Simulation summary

With rev-vdW-DF2, we obtain for the reaction Mo(C6H6)2(g) + 3 NH3(g) → Mo(s) + 9/2 C2H4(g) + 3 HCN(g) (remark: this method missed its lab check, putting depositions too far uphill) a ZPE-uncorrected reaction energy (electronic energies only) of 6.01 eV, a ΔG_rxn (200 °C, each gas at 1 bar) of 2.38 eV, a ΔG_rxn (300 °C, each gas at 1 bar) of 1.71 eV and a ΔG_rxn (400 °C, each gas at 1 bar) of 1.05 eV.
Calculations on GaAs (F-43m) with Cd on 1.56% of the Ga sites (3.4×10²⁰ cm⁻³) (periodic array of neutral dopants, at the undoped r2SCAN lattice, no spin-orbit coupling) with DFT-r2SCAN (remark: the same calculation in HSE06 missed its lab check) yield a computed doped-minus-undoped band gap difference using the host-like band edges of -0.043 eV.
With DFT-r2SCAN, we obtain for regular O atom near the a-HfO2/a-InGa3Zn2O8 interface (5.5 Å into the amorphous HfO2 from interface 2, total charge +1, reaction: O-H → H on another O, sought towards the channel's middle) (remark: one path at one site in one model; not checked against measurements) a forward reaction barrier of 0.03 eV, a backward barrier of 0.66 eV and an energy of reaction (final minus initial state) of -0.63 eV.
With r2SCAN+rVV10, we obtain for the C54 TiSi2(001) / one sheet of graphene / bcc Mo(110) junction (listed from the bottom up, matched at 7:28:21 surface cells, strained by up to 2.9%, each crystal's close-packed rows turned from the last one's by 7° then 4°, with a the shortest axis and c the longest, taking the sheet's zigzag rows) (remark: an idealized interface) an interlayer spacing (between the lower TiSi2 and the graphene) of 3.07 Å, a shortest Si-C distance (between the lower TiSi2 and the graphene) of 2.94 Å and a shortest Ti-C distance (between the lower TiSi2 and the graphene) of 2.32 Å.